DFT results

- TlCdPCl₆ [P312]: DFT (PBEsol) average ε_∞ 4.164, n_avg (long-wavelength limit, mean over directions) 2.041, n_e − n_o -0.068
- RbAlS₂ [Ama2]: SG4 average ε_∞ 3.160, n_avg (long-wavelength limit, mean over directions) 1.778
- Zn₆SeTe₅ [R3]: DFT (PBEsol) (remark: doubtful) average ε_∞ 8.617, n_avg (long-wavelength limit, mean over directions) 2.935
- In2Se5 [I4/m]: DFT (PBEsol) average ε_∞ 11.41, n_avg (long-wavelength limit, mean over directions) 3.377
- Ca2Mg2PAsI2 [P2/m]: DFT (r2SCAN) average ε_∞ 5.933, n_avg (long-wavelength limit, mean over directions) 2.436
- Rb₃BiF₆ [R3]: DFT (PBEsol) average ε_∞ 2.237, n_avg (long-wavelength limit, mean over directions) 1.496, n_e − n_o -0.015
- Cs2TiI2Br4 [I4/mmm]: DFT (PBEsol) (remark: doubtful) average ε_∞ 4.770, n_avg (long-wavelength limit, mean over directions) 2.184
- ordered In₀.₅Al₀.₅P₀.₅As₀.₅ [P3m1], under +3% shear between [1-100] and [0001]: r2SCAN+D4 average ε_∞ 8.908, n_avg (long-wavelength limit, mean over directions) 2.985
- PbMgSSe [R3m]: DFT (PBEsol) (remark: doubtful) average ε_∞ 10.13, κ_l,avg (300 K) 1.746 W/(m·K), lattice thermal conductivity perpendicular to the c axis at 300 K 1.692 W/(m·K), lattice thermal conductivity parallel to c (300 K) 1.853 W/(m·K), κ_l,avg (300 K, no isotope scattering) 1.754 W/(m·K), n_avg (long-wavelength limit, mean over directions) 3.183
- Ba4SeTe3 [Cmmm], +1.6% biaxial strain in the (001) plane: N12 average ε_∞ 5.706, n_avg (long-wavelength limit, mean over directions) 2.389
- CaNb₂O₆ [C2/m], +0.5% (001) biaxial strain: r2SCAN+D3(BJ)-ATM average ε_∞ 3.959, n_avg (long-wavelength limit, mean over directions) 1.990 [measured: unstrained CaNb2O6 (fersmite, Pbcn): refractive index 2.18 (single crystal, greatest principal value)]
- Rb4Au4Se2TeS [Imm2], at 4 GPa: DFT (PBEsol) average ε_∞ 6.135, n_avg (long-wavelength limit, mean over directions) 2.477